Computed values

Formula; Space group; Case; Method; Remark; Result
hydroxylated monoclinic HfO2(-111) slab carrying 2.3 bridging and 2.3 terminal OH groups per square nanometer; -; band of the antisymmetric C-H stretch of CH3 bonded to O (6 modes per cell) at the reacting site after the step O-H* + Hf(OMe)4 → O-Hf(OMe)3* + MeOH, cell area 1.3 nm²; DFT (PBEsol); "not checked against measurements; the product may have lower forms"; IR band intensity per simulation cell (electric field along the surface normal) 13 km/mol
O vacancy in low-density a-InGaZnO4 (density 5.53 g/cm³); -; model 8 (168 atoms/cell), Fermi level at E_C, reservoir ½O2; HSE06 (relaxed in HSE06); "a learned potential made the glass; not checked against measurements"; "formation energy of the energetically most favourable site, charge +2 2.93 eV; formation energy of the energetically most favourable site, charge 0 2.61 eV"
CaPdPb; Pnma, no. 62; geometry optimized at the r²SCAN level, axis convention b < a < c; r²SCAN with spin–orbit coupling + Boltzmann transport with a constant mean free path; the same calculation in r2SCAN missed its lab check; "low-field ordinary Hall constant at 295 K for a field applied along the a direction (positive if hole-like) 4.82 ×10⁻¹⁰ m³/C; ordinary Hall coefficient R_0 at 295 K in a weak field parallel to b (negative for electron-like carriers) -2.89 ×10⁻¹⁰ m³/C; ordinary Hall coefficient R_0 in the low-field limit (T = 295 K, H ∥ c, negative for electrons) -5.19 ×10⁻¹⁰ m³/C; direction-averaged ordinary low-field Hall coefficient R_H at 295 K (negative for electrons) -1.09 ×10⁻¹⁰ m³/C"
a-SiO2 terminated by OH at an areal density of 4.1 nm⁻²; -; "band of the O-H stretch of hydrogen-bonded OH bonded to Si (the higher in wavenumber of 2 such; one mode per cell) at the reacting site before the step O-SiHCl2* + H2O → O-SiHCl(OH)* + HCl (earlier: SiHCl3 binds at O-H and loses Cl as HCl), cell area 1.5 nm²"; DFT (PBEsol); "such values missed their lab check in r2SCAN+rVV10; one small patch, and a learned potential made the glass"; harmonic vibrational frequency 3306 cm⁻¹
reactant complex of the gas-phase oxidative addition Rh(Me-amd)(CO) + H2O → RhH(Me-amd)(OH)(CO); -; "singlet; Me-amd: N,N'-dimethylacetamidinate"; ωB97X-D3(BJ); -; "relative entropy at 298 K and 1 bar (vs. separated reactants) -136.4 J/(mol K); sum of Hirshfeld charges on the atoms of the first reactant -0.19 e"
gaseous HCN⁺; -; doublet, cation of: hydrogen cyanide; ωB97X-D3(BJ); -; "stockholder (Hirshfeld) charge on the CH group 0.75 e; N partial atomic charge (Hirshfeld) 0.25 e; integrated spin density on the CH fragment (Hirshfeld partitioning) 0.41; Hirshfeld ρ_s(N) 0.59"
P at the (10-11)[1-210] symmetric tilt grain boundary in hcp Ru; -; substitutional solute on the Ru site, 2.53 atoms nm⁻²; r²SCAN + Landauer transport; "this method missed its lab check on pure metals' clean boundaries; may not be converged"; "solute contribution to the specific grain boundary resistance 0.253 fΩ m²; Sharvin-corrected specific resistance 0.537 fΩ m²; average electron reflection coefficient 46.6 %; Landauer conductance divided by cross-sectional area 0.8667 ×10¹⁵ S/m²"
the reaction CoCp(CO)* → Co(Cp)* + CO* on Co/Si-terminated CoSi2(110); -; -; optB88-vdW//rev-vdW-DF2; this method puts whole depositions too far uphill; reaction energy with each species adsorbed separately -0.33 eV
(110) face of bare tungsten; -; ordered monolayer of the alkyne C6H10 (R-C≡CH → RCC* + ½ H2, R = butyl), 3.54 molecules per square nanometre, with 1 in the computational cell; r²SCAN+rVV10 on rev-vdW-DF2 geometries; not checked against measurements; "average reaction energy per adsorbate (uncoated surface and gas as reference, negative = favourable) -4.42 eV; Φ_bare 5.01 eV"
reaction Sc(cyclo[CCHCHCHCH])* → Sc* + cyclo[CCHCHCHCH]* on Al/Sc-terminated Al3Sc(111) precovered with 10.3 N per nm²; -; surface cell area 1.16 nm²; rev-vdW-DF2; "this method missed its lab check on clean surfaces' barriers; the surface itself rearranges; the layer rearranges into a higher form than its reference, and a lower one may exist; the barrier may be far too high, as the path may not begin at the reactant's lowest pose; the saddle has no imaginary mode on a rigid slab; may include a further rebuilding of the surface"; activation energy from the adsorbed reactant 1.25 eV
amorphous Si3N4 surface with 4.3 NH2 nm⁻² and 4.3 NH nm⁻²; -; "reaction [C6H4S]H* + RuO4 → [C6H4S]ORuO2(OH)* at a full inhibitor layer of benzenethiol (bound by PhSH + NH2* → C6H5S* + NH3; 3.4 per nm²), 1.16 nm² supercell, gas pressure 10 Pa"; transition-state theory on HSE06-D3(BJ)//r²SCAN+rVV10; "not checked against measurements; its edge-sharing tetrahedra may be unusually reactive; one patch of a glass that a learned potential made; the slab has a lower form; with estimated vibrations"; "log10(net TOF / s⁻¹) at 150 °C, without competing reactions -4.0; log10(net TOF / s⁻¹) at 250 °C, without competing reactions -3.2; log10(net TOF / s⁻¹) at 350 °C, without competing reactions -2.5"
pristine MgO (100) facet; -; "C atom (bonded to 3 H and Si; one of 3 alike) of intact adsorbed SiMe3(NMe2), at a coverage of 0.71/nm²"; PBEsol ΔSCF on r²SCAN+rVV10 geometries; its lab check passed, but had no case like this; C 1s XPS peak position on a binding-energy scale zeroed at the adsorbate-free surface's vacuum level and calibrated with one measured line 289.21 eV
diamond cubic Si; Fd-3m; Cu on Si's site, charge -1, no free-carrier scattering; HSE06 (partly with r²SCAN force constants) + T-matrix and Boltzmann transport; "the same calculation in r2SCAN missed its lab check on dopants that give free carriers; rough, as it's largely extrapolated to long waves; rough, as its electronic state depends on the k-points; the force constants are rough"; 300 K lattice thermal conductivity at a defect density of 1E21 cm-3 15.4 W/(m·K)
reaction MoH2Cp2* → MoH2(Cp)* + (Cp)* on Mo(110) precovered with 4.6 NH per nm²; -; surface cell area 1.75 nm²; r²SCAN+rVV10//rev-vdW-DF2; the same calculation in rev-vdW-DF2 missed its lab check on clean surfaces' barriers; "activation energy from the adsorbed reactant 0.30 eV; E_a,app (from the gas-phase reactant) -3.90 eV"
clean (111) surface of copper; -; "C atom (bonded to H and 2 C; one of 4 alike) of intact adsorbed MgCp2, at a coverage of 1.14/nm²"; r²SCAN ΔSCF on r²SCAN+rVV10 geometries; "not checked against measurements; partly dissociated, with a bond stretched by over 18%; at best metastable, as a reacted form is lower"; "core-level C 1s binding-energy shift (relative to C bonded to H, 2 C and Mg in gaseous MgCp2, after adding the adsorbate-free surface's work function) -1.31 eV; initial-state part of the C 1s shift (relative to C bonded to H, 2 C and Mg in gaseous MgCp2, after adding the adsorbate-free surface's work function) 1.09 eV; final-state (screening) part of the C 1s shift (relative to C bonded to H, 2 C and Mg in gaseous MgCp2, after adding the adsorbate-free surface's work function) -2.40 eV"
Lu3Ir2Ge3; Cmcm, no. 63; r2SCAN-optimized geometry with lattice parameters a < b < c; r²SCAN with spin–orbit coupling; -; "ρλ along the a axis at constant λ 17.2 ×10⁻¹⁶ Ω m²; b-axis ρ₀λ figure of merit in the constant-mean-free-path approximation 36.1 ×10⁻¹⁶ Ω m²; c-axis ρ₀λ figure of merit in the constant-mean-free-path approximation 34.7 ×10⁻¹⁶ Ω m²; ρλ product (constant mean free path, from the direction-averaged conductivity) 26.2 ×10⁻¹⁶ Ω m²"
gaseous IrH(PF3)⁻; -; anion of: hydrido(trifluorophosphine)iridium; ωB97M-V//ωB97X-D3(BJ); -; ground-state multiplicity 2
second transition state in the aqueous cleavage of the Si-Si bond of SiHF2-SiH3 (a cluster model of silicon) by HF2⁻; -; "3 further explicit waters, etchant at 1 mol/L, associative path; at this point: Si-F forms and H transfer"; ωB97M-V/SMD//B3LYP-D4; -; "Wiberg bond order between the central Si and the leaving Si 0.86; charge of the central Si in Knizia's intrinsic atomic orbital scheme 1.39 e; IAO partial charge of the leaving silicon atom 0.25 e; Wiberg bond index of the forming Si–F bond 0.19"
an O vacancy near the interface of monoclinic HfO2(001) on amorphous SiO2; -; 0.2 Å into the monoclinic HfO2 from interface 1, total charge 0, reaction: the O vacancy + H2 → 2 H on its cations; r2SCAN meta-GGA; "one path at one site in one model; not checked against measurements"; "formation energy of the initial state from the neutral site and gas-phase H2 -0.02 eV; ΔE_TS vs. neutral site + H2(g) 0.72 eV; energy of the final state with respect to the neutral site plus free H2 -0.94 eV"
bare α-Al2O3(0001); -; "Hf atom (in Cl2Hf; bonded to 2 Cl, and to 4 O of the surface) of the adsorbed product of the step HfCl3* → HfCl2* + Cl* (earlier: HfCl4 dissociates at its bond to Cl), coverage 0.73 per nm²"; HSE06 ΔSCF on r²SCAN+rVV10 geometries; "its lab check passed, but had no case like this; its calibration, in a metal, may not carry over; the product may have lower forms; less sure for a transition metal in a compound"; Hf 4f7/2 XPS peak position on a binding-energy scale zeroed at the adsorbate-free surface's vacuum level and calibrated with one measured line 22.54 eV
molybdenum(IV) sulfide; P63/mmc, no. 194; 2H structure, tensile strain applied along [2-1-10], other strain components free to relax; optB88-vdW; "not checked against measurements; the structure may change to another form before the highest stress"; nominal tensile strain at the stress maximum 22.5 %
(111) face of bare platinum; -; ordered monolayer of the thiol C12H26S (R-SH → RS* + ½ H2, R = dodecyl), 3.75 molecules per square nanometre, with 1 in the computational cell; r²SCAN+rVV10 on rev-vdW-DF2 geometries; not checked against measurements; "average reaction energy per adsorbate (uncoated surface and gas as reference, negative = favourable) -2.75 eV; Φ_bare 5.83 eV"
aluminium nitride; P63mc, no. 186; substitutional C solute on the Al site at the (0001) growth fault (I1), net charge +1 e; HSE06 on r²SCAN geometries; not checked against measurements; "dopant segregation energy at the site closest to the fault plane, taken from the side of the polar fault with the lower dopant energy, negative values meaning segregation is favored 0.140 eV; minimum segregation energy over sites near the planar fault, for the side of the polar fault on which the defect has the lower energy, negative if bound to the fault 0.008 eV"